WMo2VSe8 in Pmm2, neutral Mo interstitial, 24-atom cell
functional: r2SCAN+rVV10
remark: doubtful: the cells may differ in a second way, such as a distortion that only some of them made, so their differences needn't come from the stated change
density of states within about 0.4 eV of the Fermi energy: 0.208 states/eV per atom

Sc4P3Te in P63/mmc, N substituting for P (site 1 of 2), 1 in 18
functional: r2SCAN+SOC
density of states within about 0.4 eV of the Fermi energy: 0.262 states/eV per atom